Computed values

The hafnium–sulfur complex (Hf_Si–S_O) in α-quartz SiO2 (charge -1, spin 1/2, about C1 symmetry, nucleus: S with 1 Si at 2.06 Å and 1 Hf at 2.42 Å, part of the defect, 2.42 Å from the atom with the most spin) was studied in DFT-HSE06 (remark: this charge is never the stable one), where its ³³S nuclear quadrupole coupling constant equals -14.7 MHz, its nuclear quadrupole coupling asymmetry η equals 0.05, its Voronoi spin population of the atom equals 0.117 electrons, its s-projected spin magnetization within the atom's PAW sphere equals 0.004 electrons, its PAW-sphere p spin population of the atom equals 0.065 electrons and its d contribution to the site's PAW-sphere spin magnetisation equals 0.007 electrons.